| Formula | Symmetry | System | Method | Remark | Result |
|---|---|---|---|---|---|
| zinc-blende GaP | F-43m | N on P's site next to Si on Ga's site, charge -1, atom: N with 1 Si at 1.72 Å and 2 Ga at 1.95 Å, part of the defect | HSE06 ΔSCF on r2SCAN geometries | such values missed their lab check; one k-point can split like atoms by about 0.3 eV | ΔEB(N 1s) relative to N_P (q = 0) -1.40 eV |
| romarchite (tin(II) oxide) | - | (N_O + V_O) complex, charge +1, atom: N with 4 Sn at 2.15 to 2.24 Å, part of the defect | PBEsol ΔSCF on r2SCAN geometries | such values missed their lab check | ΔEB(N 1s) relative to N_O (q = -1) 0.59 eV |
| h-BN | P63/mmc | C on N's site, at the measured lattice, charge +1, atom: N with 3 B at 1.43 to 1.46 Å, 2.5 Å from the defect | r2SCAN ΔSCF | such values missed their lab check; less sure, as charge may have moved towards the hole | ΔBE(N 1s) vs. defect-free bulk 0.63 eV; screening contribution to the N 1s binding-energy shift with respect to the pristine crystal -0.33 eV |
| SiO2/GaN stack with interfaces on the polar GaN faces | - | N atom (bonded to 4 Ga at 1.91 to 1.99 Å; 2.1 Å from the defect's centre; 1.5 Å into the GaN from the interface at the Ga face (0001) of GaN) at a Ga dangling bond (backed by three N) with added O (charge -1; 0.2 Å into the GaN from the interface at the Ga face (0001) of GaN) in a stack | PBEsol ΔSCF on HSE06 geometries | atoms' shifts narrowly missed their lab check; one small model of the interface | N 1s CLS vs. the same atom with the defect absent -0.85 eV; initial-state N 1s binding energy shift relative to the same atom in the defect-free structure -1.01 eV; screening part of the defect-induced N 1s core-level shift (same atom, with vs. without the defect) 0.16 eV |
| amorphous InGaZnO4 with a surface OH density of 6.9 nm⁻² | - | N atom (bonded to 2 C and Si) of intact adsorbed SiH2(NEt2)2, coverage 0.43 per nm² | PBEsol ΔSCF on r2SCAN+rVV10 geometries | not checked against measurements; one small patch, and a learned potential made the glass; the surface is metastable, as it has a lower form; at best metastable, as a reacted form is lower; a bond of the surface opens | N 1s binding energy shift with respect to N bonded to 2 C and Si in vapour-phase SiH2(NEt2)2 -1.04 eV |
| wurtzite aluminium nitride | P6_3mc | (Hf_Al + Y_Al) complex, charge +1, atom: N with 2 Al at 1.88 Å, 1 Hf at 2.02 Å and 1 Y at 2.19 Å, 2.0 Å from the defect | r2SCAN ΔSCF | such values missed their lab check | ΔBE(N 1s) vs. defect-free bulk 0.30 eV; initial-state component of the nitrogen 1s XPS chemical shift, referenced to the defect-free host 0.60 eV; screening contribution to the N 1s binding-energy shift with respect to the pristine crystal -0.30 eV |
| hydroxylated (-111) face of monoclinic-phase ZrO2 bearing 4.5 bridging OH groups per square nanometer | - | N atom (in C10H31N5Ta; bonded to H, 2 C and Ta; donating an H bond to O) of reacted Ta(NMe2)5 (turned into C10H31N5Ta (with H from the slab, on O)), coverage 0.75 per nm² | r2SCAN ΔSCF on r2SCAN+rVV10 geometries | not checked against measurements; other products may be lower | shift of the N 1s binding energy relative to N bonded to 2 C and Ta in gaseous Ta(NMe2)5, mean over 5 alike atoms 1.33 eV; ΔBE_initial(N 1s) vs. N bonded to 2 C and Ta in gas-phase Ta(NMe2)5, 5-atom mean 1.67 eV; ΔEFS(N 1s) relative to N bonded to 2 C and Ta in gaseous Ta(NMe2)5, mean over 5 such atoms -0.34 eV |
| bare Cu(111) surface | - | N atom (bonded to C and Mo, and to Cu of the surface) of intact adsorbed Mo(NtBu)2(NMe2)2, coverage 0.67 per nm² | PBEsol ΔSCF on r2SCAN+rVV10 geometries | not checked against measurements | core-level N 1s binding-energy shift (relative to N bonded to C and Mo in gaseous Mo(NtBu)2(NMe2)2, after adding the adsorbate-free surface's work function) 0.40 eV |